Computed values

Within a thermal average over PBEsol's bands (fitted to HSE06's), orthorhombic Au1 K2 P1 [Cmcm, No. 63] is found to have an n-type conductivity effective mass of 0.32 m₀.